DFT results

crystal, symmetry, system, method, remark, result
S, No. 139, -, rVV10, -, lowest optical phonon at the zone centre (negative if imaginary) 184.6 cm⁻¹
gallium niobium oxide GaNbO4, No. 12, "under biaxial strain of +4.5% in the (001) plane, other dimensions fixed", DFT-PBEsol, doubtful, mean electron effective mass 1.33 electron masses
gold bismuth oxide Au3BiO6, No. 65, -, DFT (r2SCAN), -, volume 13.9 Å³ per atom
V2Pt3, Immm, at 3 GPa, DFT (LDA), -, density of states within about 0.2 eV of the Fermi level 0.829 states/eV per atom
Sr2BiTaO6, Fm-3m, -, TPSS, -, hole mass (harmonic mean over directions) 0.357 m_e
intermetallic NiAu2In3, No. 156, -, BLYP, -, density of states within about 0.2 eV of the Fermi level 0.399 states/eV per atom
intermetallic Pd7Tl, No. 225, -, GFN1-xTB (tight binding), -, bulk modulus 126 GPa
Pd2SeS3, P21, -, rVV10, -, density of states within about 0.4 eV of the Fermi level 0.221 states/eV per atom; shear modulus (Hill average) 21.86 GPa; Young's modulus (Hill average) 56.66 GPa; Poisson's ratio (Hill average) 0.296; longitudinal speed of sound in a polycrystal 3.792 km/s; transverse speed of sound in a polycrystal 2.041 km/s
TeBr, P-1, on the lattice of TeI, HSE06@PBE, -, theoretical band gap 1.46 eV
LuGaB2O6, No. 148, -1.5% (0001) biaxial strain, SevenNet-0 (machine-learned potential), -, volume 9.9 Å³ per atom
Ti3NbRu3Co, Amm2, -, DFT-PBEsol, -, formation energy -0.53 eV per atom
intermetallic Ba2Ir3Pt, No. 8, -, BLYP, doubtful: it includes the strain energy of another functional's geometry, energy relative to the R-3m order -6.529 meV/atom
tantalum vanadium titanium selenide TaVTi2Se8, No. 2, fixed TaVSn2Se8 cell, HISS, -, largest spin moment on one atom 1.968 μB
strontium europium aluminum germanide SrEu2Al6Ge6, No. 162, -, PET-OMat-S (machine-learned potential), -, elastic constant C44 32.89 GPa; Poisson's ratio (Hill average) 0.260; longitudinal speed of sound in a polycrystal 4.513 km/s; transverse speed of sound in a polycrystal 2.570 km/s; elastic Debye temperature 300.0 K
NaAuTeSe2, No. 15, -, DFT-PBEsol, -, density 6.473 g/cm³; mean distance to the nearest neighbour 2.595 Å; lattice constant a 6.552 Å; lattice constant b 10.61 Å; lattice constant c 7.555 Å; β of the conventional cell 98.93 °
intermetallic Ta3Ni, No. 223, -, r²SCAN+rVV10, -, volume 16.1 Å³ per atom
tin platinum oxide SnPtO4, No. 10, -, hybrid DFT (HSE06), -, theoretical smallest direct gap 1.918 eV
C7H3F2N, P21/m, at 6 GPa, optB88-vdW, -, theoretical band gap 3.05 eV
Sr2CdZnO2Se2, P3m1, -, DFT-PBEsol, -, bulk modulus 59 GPa
intermetallic Sc3PtAu2, No. 123, -, DFT-PBEsol, -, formation energy -0.95 eV per atom
Ge13C3, No. 160, -, DFT-PBEsol, -, formation energy 0.44 eV per atom
intermetallic NiAgCu6, No. 10, -, DFT (r2SCAN), -, volume 12.1 Å³ per atom
ordered Ta0.5Nb0.5Pd3, No. 187, -, PET-MAD-S 1.6 (machine-learned potential), -, volume 15.3 Å³ per atom
cesium indium antimonide Cs2InSb, No. 11, uniaxial strain ε = +0.5% along [010], PET-OMAD-S (machine-learned potential), -, volume 46.8 Å³ per atom